DFT results

HSE06 with spin-orbit coupling, on the junction's k-mesh predicts that BeZnSn2As4 (space group I-4) has a calculated SOC-included band gap of the junction's host crystal of 1.02 eV.